Crystal; System; Theory; Vacuum work function [eV]
TaZrTiSe6; cobalt substituting for titanium (CoTi) in a sheet, 1 in 4; GGA-PBEsol; 5.09
Ag3Au4Pd; (100) slab, about 10 Å thick ({110} on the underlying tetragonal axes), with Cd for the outermost Ag; optPBE-vdW; 4.76